DFT results

Formula; Symmetry; Functional; Maximum local spin moment [μB]
ErPdSb; F-43m; HSE; 3.020
Ba₃FeNb₂O₉; P-3m1; HSE; 3.696